Simulation summary

monoclinic RuRh₃Pt₄ in C2/m, monoclinic by r2SCAN => states at the Fermi level per eV per atom of its element (Ru 4d) 1.65, states at the Fermi level per eV per atom of its element (Rh 4d) 1.54, states at the Fermi level per eV per atom of its element (Pt 5d) 1.25
triclinic Pd₄Au₂Sn in P1, triclinic by r2SCAN => states at the Fermi level per eV per atom of its element (Pd 4d) 0.27, states at the Fermi level per eV per atom of its element (Au 5d) 0.10, states at the Fermi level per eV per atom of its element (Sn 5s) 0.096, states at the Fermi level per eV per atom of its element (Sn 5p) 0.31
hexagonal palladium(II) selenide in P6₃/mmc, hexagonal by r2SCAN => states at the Fermi level per eV per atom of its element (Pd 4d) 0.37, states at the Fermi level per eV per atom of its element (Se 4p) 0.48
CaHf2N3 in Immm by r2SCAN => states at the Fermi level per eV per atom of its element (Ca 3d) 0.46, states at the Fermi level per eV per atom of its element (Hf 5d) 0.59, states at the Fermi level per eV per atom of its element (N 2p) 0.052
orthorhombic Mg₂NiRuAs₂ in Ibam, orthorhombic by r2SCAN => states at the Fermi level per eV per atom of its element (Ni 3d) 0.66, states at the Fermi level per eV per atom of its element (Ru 4d) 1.04, states at the Fermi level per eV per atom of its element (As 4s) 0.030, states at the Fermi level per eV per atom of its element (As 4p) 0.43
orthorhombic CuAgIn₂ in Imm2, orthorhombic by r2SCAN => states at the Fermi level per eV per atom of its element (Cu 3d) 0.084, states at the Fermi level per eV per atom of its element (Ag 4d) 0.043, states at the Fermi level per eV per atom of its element (In 5s) 0.10, states at the Fermi level per eV per atom of its element (In 5p) 0.32
tetragonal SrLa₂AlN in P4/mmm, tetragonal by r2SCAN+rVV10 => states at the Fermi level per eV per atom of its element (Sr 4d) 0.35, states at the Fermi level per eV per atom of its element (La 5d) 0.60, states at the Fermi level per eV per atom of its element (La 4f) 0.046, states at the Fermi level per eV per atom of its element (Al 3p) 0.89, states at the Fermi level per eV per atom of its element (N 2p) 0.030
triclinic HSeF in P1, triclinic by r2SCAN+rVV10 => states at the Fermi level per eV per atom of its element (H 1s) 0.00, states at the Fermi level per eV per atom of its element (Se 4p) 0.008, states at the Fermi level per eV per atom of its element (F 2p) 0.00
tetragonal SrCuAgSn₂ in I4̄m2, tetragonal by r2SCAN => states at the Fermi level per eV per atom of its element (Sr 4d) 0.29, states at the Fermi level per eV per atom of its element (Cu 3d) 0.11, states at the Fermi level per eV per atom of its element (Ag 4d) 0.066, states at the Fermi level per eV per atom of its element (Sn 5s) 0.043, states at the Fermi level per eV per atom of its element (Sn 5p) 0.44
tetragonal KAu₂O₄ in I4₁/a, tetragonal by r2SCAN => states at the Fermi level per eV per atom of its element (Au 5d) 0.26, states at the Fermi level per eV per atom of its element (O 2p) 0.42
cubic Li₁₅Pd₄ in I4̄3d, cubic by r2SCAN => states at the Fermi level per eV per atom of its element (Pd 4d) 0.097
orthorhombic SmRu₂CP in Cmcm, orthorhombic by r2SCAN => states at the Fermi level per eV per atom of its element (Sm 5d) 0.25, states at the Fermi level per eV per atom of its element (Ru 4d) 0.48, states at the Fermi level per eV per atom of its element (C 2p) 0.11, states at the Fermi level per eV per atom of its element (P 3p) 0.090
hexagonal Zr₅Pb₃Sb in P6₃/mcm, hexagonal by r2SCAN => states at the Fermi level per eV per atom of its element (Zr 4d) 0.63, states at the Fermi level per eV per atom of its element (Pb 6s) 0.004, states at the Fermi level per eV per atom of its element (Pb 6p) 0.081, states at the Fermi level per eV per atom of its element (Sb 5s) 0.008, states at the Fermi level per eV per atom of its element (Sb 5p) 0.15
tetragonal YNi₂Cu₄ in I4/mmm, tetragonal by r2SCAN => states at the Fermi level per eV per atom of its element (Y 4d) 0.61, states at the Fermi level per eV per atom of its element (Ni 3d) 0.57, states at the Fermi level per eV per atom of its element (Cu 3d) 0.091
CrMn3Pt12 in P4/mmm by r2SCAN => states at the Fermi level per eV per atom of its element (Cr 3d) 1.54, states at the Fermi level per eV per atom of its element (Mn 3d) 0.20, states at the Fermi level per eV per atom of its element (Pt 5d) 0.83
AcSbS in P4/nmm by r2SCAN+rVV10 => states at the Fermi level per eV per atom of its element (Ac 6d) 0.023, states at the Fermi level per eV per atom of its element (Ac 5f) 0.014, states at the Fermi level per eV per atom of its element (Sb 5s) 0.028, states at the Fermi level per eV per atom of its element (Sb 5p) 0.18, states at the Fermi level per eV per atom of its element (S 3p) 0.006
YZrAu4Zn2 in P4/mmm by r2SCAN => states at the Fermi level per eV per atom of its element (Y 4d) 0.89, states at the Fermi level per eV per atom of its element (Zr 4d) 1.29, states at the Fermi level per eV per atom of its element (Au 5d) 0.10, states at the Fermi level per eV per atom of its element (Zn 3d) 0.006
BaCuAgSn2 in I-4m2 by r2SCAN => states at the Fermi level per eV per atom of its element (Ba 5d) 0.41, states at the Fermi level per eV per atom of its element (Cu 3d) 0.12, states at the Fermi level per eV per atom of its element (Ag 4d) 0.067, states at the Fermi level per eV per atom of its element (Sn 5s) 0.042, states at the Fermi level per eV per atom of its element (Sn 5p) 0.50
tetragonal CuRuO₄ in I4₁/a, tetragonal by r2SCAN+U+rVV10 => states at the Fermi level per eV per atom of its element (Cu 3d) 0.19, states at the Fermi level per eV per atom of its element (Ru 4d) 0.77, states at the Fermi level per eV per atom of its element (O 2p) 0.23
orthorhombic Ag₃SeF₈ in C222, orthorhombic by r2SCAN => states at the Fermi level per eV per atom of its element (Ag 4d) 1.30, states at the Fermi level per eV per atom of its element (Se 4p) 0.006, states at the Fermi level per eV per atom of its element (F 2p) 0.23
orthorhombic Cr₃C in Cmcm, orthorhombic by r2SCAN => states at the Fermi level per eV per atom of its element (Cr 3d) 0.92, states at the Fermi level per eV per atom of its element (C 2p) 0.082
orthorhombic Sr₃Sn₄ in Cmcm, orthorhombic by r2SCAN => states at the Fermi level per eV per atom of its element (Sr 4d) 0.34, states at the Fermi level per eV per atom of its element (Sn 5s) 0.074, states at the Fermi level per eV per atom of its element (Sn 5p) 0.39
tetragonal Ca₈Bi₅Te in I4̄, tetragonal by r2SCAN+rVV10 => states at the Fermi level per eV per atom of its element (Ca 3d) 0.20, states at the Fermi level per eV per atom of its element (Bi 6s) 0.003, states at the Fermi level per eV per atom of its element (Bi 6p) 0.86, states at the Fermi level per eV per atom of its element (Te 5s) 0.003, states at the Fermi level per eV per atom of its element (Te 5p) 0.10
monoclinic Na₂Tl₃OsO₆ in C2/m, monoclinic by r2SCAN => states at the Fermi level per eV per atom of its element (Tl 6s) 0.026, states at the Fermi level per eV per atom of its element (Tl 6p) 0.085, states at the Fermi level per eV per atom of its element (Os 5d) 0.98, states at the Fermi level per eV per atom of its element (O 2p) 0.17